Calculations on Ti at the (10-12)[1-210] symmetric tilt grain boundary in hcp Ru (one solute atom per 0.69 nm²) with DFT-r2SCAN (remark: this method missed its lab check) yield a ΔE_seg for the most stable segregation site, bulk Ru substitutional reference (negative = attractive) of -0.38 eV.
With DFT-r2SCAN, we obtain for the Ru(0001)/β-Si₃N₄(0001) CSL heterointerface containing S (one solute per 1.58 nm² of interface, lattice-matched at 25:3 surface cells with a 30° twist, mismatch strain of 2.6% and 2.6% taken up by Si₃N₄) (remark: not checked against measurements; an idealized interface, with no sites tried inside the Si3N4) a ΔE_seg for the most stable segregation site, bulk Ru substitutional reference (negative = attractive) of -2.60 eV.
Calculations on Cu segregant at the Ti-terminated Ru(0001)/TiN(111) coincidence interface (one solute per 1.01 nm² of interface, lattice-matched at 16:13 surface cells with a 13.9° twist, mismatch strain of 0.3% and 0.3% taken up by TiN) with DFT-r2SCAN (remark: not checked against measurements; an idealized interface, with no sites tried inside the TiN) yield a ΔE_seg for the most stable segregation site, bulk Ru substitutional reference (negative = attractive) of -0.62 eV.
With DFT-r2SCAN, we obtain for P at the coincidence interface of Ru(0001) with O-terminated α-quartz SiO2(0001) (substituting on the most compressed Ru site, one solute atom per 0.82 nm², matched at 13:4 surface cells, rotated by 13.9°, SiO2 strained by -0.9% and -0.9%) (remark: not checked against measurements; an idealized interface, with no sites tried inside the SiO2) an energy change on moving the solute from a substitutional site in bulk Ru to the segregation site of -1.29 eV.
With DFT-PBEsol, we obtain for Ti at the Ru(0001)/Si-terminated 3C-SiC(111) coincidence interface (one solute per 0.76 nm² of interface, lattice-matched at 4:3 surface cells with a 30° twist, mismatch strain of 1.4% and 1.4% taken up by SiC) (remark: not checked against measurements; an idealized interface, with no sites tried inside the SiC) a ΔE_seg for the most stable segregation site, bulk Ru substitutional reference (negative = attractive) of -0.95 eV.